DFT results

| Formula | Case | Theory | Shortest bond from adsorbate C to surface In [Å] | Largest change in Ru-C bond length on adsorption [Å] | Largest change in C-C bond length on adsorption [Å] |
|---|---|---|---|---|---|
| Ru(EtCp)2 adsorbed on fluorinated bixbyite In2O3(111), with 3.4 bridging F per nm² | adsorbed without dissociation, 0.56/nm² | r²SCAN+rVV10 | 2.85 | -0.037 | 0.014 |